Simulation summary

[HSE12] Hf2TiNi4Ge4 in Immm, neutral Ni-on-Ge antisite defect (Ni_{Ge}) (9-fold site), 33-atom supercell: density of states within about 0.4 eV of the Fermi level = 0.271 states/eV per atom
[HSE] purple plague (AuAl2) in Fm-3m, Cu substituting for Al, 1 in 32 (remark: doubtful): density of states within about 0.4 eV of the Fermi level = 0.308 states/eV per atom
[HSE] Ga2SeS, neutral S-on-Ga antisite (next to 1 Ga, 2 S and 1 Se) in a sheet, 32-atom cell (remark: doubtful): ionization energy = 6.27 eV
[GGA-PBEsol] IrAu2Zn5 in C2/m, neutral Ir-on-Zn antisite (next to 4 Au, 2 Ir and 6 Zn), 32-atom cell: density of states within about 0.4 eV of the Fermi level = 0.334 states/eV per atom
[r²SCAN] Ag2SnSb in P21/m, neutral Ag vacancy (site 2 of 2), 32-atom cell, from the pure elements: defect formation energy = 0.19 eV
[HSE] Ir5ZnAl4 in P4/mmm: calculated band gap = 0.00 eV
[HSE] In5N3P2 in R3m, (11-20) surface, 5.6 Å film: calculated band gap = 1.16 eV
[HSE] Sc5Bi in Cmmm, (010) surface, 13.9 Å film: density of states within about 0.2 eV of the Fermi level = 1.438 states/eV per atom